| crystal | space group | case | functional | valence band maximum below the vacuum level [eV] |
|---|---|---|---|---|
| AgO6SbTe(0001) surface | P-31c, #163 | - | DFT-r2SCAN | 6.04 |
| O6TiZr2(111) surface | C2/c, #15 | - | DFT-r2SCAN | 7.48 |
| BaS3Ti(11-20) surface | P63cm, #185 | - | DFT-r2SCAN | 4.52 |
| ZrSiTe4 | Cmc21 | (010) surface | r2SCAN+rVV10 | 4.86 |
| Cs2Se3Sn2(100) surface | P213, #198 | - | DFT-r2SCAN | 3.85 |
| B2Ni5O10Zr(120) surface | Pmc21, #26 | - | DFT-r2SCAN | 4.40 |
| AgCuI2(102) surface | I-42d, #122 | - | r2SCAN+rVV10 | 5.42 |
| Na2P3Rb3Si(001) surface | Cmce, #64 | - | DFT-r2SCAN | 1.65 |